First-principles data

| formula | space group | case | method | remark | result |
|---|---|---|---|---|---|
| Sc2InGaN4 | R3m, rhombohedral | point defect Vac(Ga)^×, 32-atom supercell, elemental reference states | r²SCAN+D3(BJ)-ATM | - | defect formation energy 5.9 eV |
| Y4AsSe3 | Cmmm, orthorhombic | - | r²SCAN | - | unit cell dimension a 8.184 Å; cell parameter along the b axis 11.56 Å; c 4.085 Å |
| Mg2Cd5S5Se2 | Cm, monoclinic | - | HSE | doubtful: it includes the strain energy of another functional's geometry | E_form -1.0 eV per atom |
| Sr2Al3 | Cmcm | - | AM05 | - | density of states N(E) averaged over approximately EF ± 0.4 eV 0.676 states/eV per atom |